the LaIr₄B₄ (001) surface in #86 (7.9 Å film) was studied in DFT-r2SCAN, where its electronic density of states near the Fermi level (within about 0.2 eV) equals 0.384 states/eV per atom.
Within DFT-r2SCAN, a neutral Al vacancy in Ti2AlC in R-3m (28-atom cell, from the pure elements) is found to have an energy of formation of 2.3 eV.
P-site Si (SiP) (next to 4 Ga) in Ga₄Al₂N₃P₃ in #3 (1 in 6) was studied in AM05, where its calculated occupied-unoccupied gap equals 0.000 eV.
Within DFT-r2SCAN, neutral H at an interstitial site (Hᵢ) in In₄AlP₂Sb₃ in #1 (30-atom cell) is found to have a largest atomic shift in the host crystal of 0.477 Å.
Within DFT-PBEsol, the (100) surface of KLi2F3 in I4/mmm (5.6 Å film) is found to have a surface formation energy of 0.4 J m-2.
Within DFT-HSE06, SrO₂ in #71 is found to have a calculated VBM–CBM gap of 4.2 eV.
Within DFT-PBEsol, a neutral Cs self-interstitial (Csᵢ) in Cs₃CdCl₅ in #140 (36-atom cell, from the pure elements) is found to have an energy of formation of 0.4 eV.
Within rVV10, SnHfSe₃ in #11 is found to have a lowest zone-center optical phonon frequency (negative if imaginary) of 38.72 cm^-1.